Computed values

compound & case & theory & remark & quadrupole coupling C_Q of ⁷¹Ga [MHz] & field-gradient asymmetry η \\
\hline
amorphous InGaZnO_x (In/Ga/Zn molar ratio 1/3/2) & Ga atom (bonded to 4 O; 3.77 Å from the defect) at an O vacancy (charge +2; the missing O was bonded to 2 Ga and 1 Zn; nearest metals Ga at 2.0 Å, Zn at 2.2 Å, Ga at 2.2 Å, Ga at 2.9 Å and Ga at 2.9 Å) & r2SCAN meta-GGA & such values missed their lab check; a learned potential made the glass & 21.7 & 0.31 \\